DFT results

With HSE06+D3(BJ), we obtain for Pd1 Pt1 S4 in P2/m (remark: doubtful: it includes the strain energy of another functional's geometry) an excess enthalpy over a mechanical mixture of P-3m1 PdS2 and P-3m1 PtS2 of 3.895 meV atom⁻¹. Calculations on Pd1 Pt3 S8 in P-3m1 with SCAN+rVV10 yield an excess enthalpy over a mechanical mixture of P-3m1 PdS2 and P-3m1 PtS2 of 0.796 meV atom⁻¹.